{"formula": "K₃Ag₃Os₃I₂Cl₁₆", "sg": "No. 1", "case": "closely spaced impurity pair", "xc": "HSEsol", "remark": "doubtful: it includes the strain energy of another functional's geometry", "E_int of the pair (< 0 for attraction) [eV]": -0.078}
{"formula": "GdFe₂B₂", "sg": "No. 139", "case": "(100) slab, 3.6 Å thick", "xc": "HSE06 hybrid DFT", "DOS near EF (about ±0.2 eV) [states/eV per atom]": 0.388, "spin polarization around the Fermi energy [%]": 35.84, "maximum atom-resolved spin moment [μB]": 6.996}
{"formula": "Pd₂AuSn₄", "sg": "No. 12", "xc": "GGA-PBEsol", "DOS near EF (about ±0.4 eV) [states/eV per atom]": 0.360}
{"formula": "Ba₂ZnBiSb", "sg": "No. 36", "xc": "PET-OMat-S (machine-learned potential)", "volume per atom [Å³/atom]": 38.4}
{"formula": "Y₄Ru₃Ni", "case": "(100) thin film, thickness ≈ 7 Å, indexed as {110} in the underlying cubic cell, Pt substituted for the outermost Ni", "xc": "GGA-PBEsol", "average nearest-neighbor distance [angstrom]": 2.824, "thickness between the outermost atoms [angstrom]": 4.894, "distance from a substituent to the closest unsubstituted atom of the slab [angstrom]": 2.833}
{"formula": "MgPt3", "sg": "Pm-3m", "case": "(111) surface, 9.0 Å film", "xc": "r²SCAN+SOC", "surface formation energy [J/m²]": 1.63}
{"formula": "Mo₅S₃Se₇", "sg": "No. 8", "case": "two-dimensional crystal, 2L", "xc": "MS0", "remark": "doubtful", "CBM depth below vacuum [eV]": 4.19}
{"formula": "fergusonite lanthanum niobate", "sg": "No. 15", "case": "molybdenum atom occupying a lanthanum lattice site (Mo_La), site fraction 1/4", "xc": "GGA-PBEsol", "length of lattice vector a [angstrom]": 7.767, "b [angstrom]": 11.45, "c-axis lattice parameter [angstrom]": 5.373, "doped-site bond distance d_avg, averaged over the 8 nearest neighbours [angstrom]": 2.369, "ΔV/V (per-atom volumes) [%]": -4.352}
{"formula": "SrAl₂H₂", "case": "(112̄0) thin film, ~14 Å thick, outermost H replaced by F", "xc": "GGA-PBEsol", "work function [eV]": 3.59}
{"formula": "ZnO2", "sg": "Pa-3", "case": "(001) surface, 9.8 Å film", "xc": "GGA-PBEsol", "ionisation energy [eV]": 5.26}
{"formula": "Sc₂Pb₃Ge", "sg": "No. 6", "xc": "r2SCAN meta-GGA", "DOS near EF (about ±0.4 eV) [states/eV per atom]": 0.537, "arithmetic mean of the Voigt and Reuss shear moduli [GPa]": 27.14, "Young's modulus (Voigt–Reuss–Hill average) [GPa]": 71.06, "mixing enthalpy with respect to Cmcm ScGe₂ and Cmcm ScPb₂ [meV/atom]": 67.40, "Poisson's ratio (Voigt–Reuss–Hill average)": 0.309, "longitudinal sound velocity vl (polycrystalline) [km/s]": 3.304}
{"formula": "TaNb14Mo", "sg": "P4/mmm", "case": "neutral Nb vacancy (site 1 of 5), 32-atom cell", "xc": "r2SCAN meta-GGA", "DOS near EF (about ±0.4 eV) [states/eV per atom]": 1.192}
{"formula": "Pb3SSeTe", "sg": "C2/m", "case": "(100) surface, 13.0 Å film", "xc": "HSE06 hybrid DFT", "ionisation energy [eV]": 4.68}
{"formula": "In2PbF4", "sg": "I4/mmm", "case": "sheet, 1 layer", "xc": "HSE06 hybrid DFT", "theoretical smallest valence-to-conduction band gap at the same k-point [eV]": 3.764}
{"formula": "LaYO₂Te", "sg": "No. 107", "case": "(100) slab, 8.0 Å thick", "xc": "HSE06 hybrid DFT", "theoretical band gap [eV]": 1.81}
{"formula": "CsCuCdSe2", "sg": "C2/m", "case": "neutral Cu vacancy, 30-atom cell", "xc": "r2SCAN meta-GGA", "M_tot per cell [μB]": 1, "maximum atom-resolved spin moment [μB]": 0.100}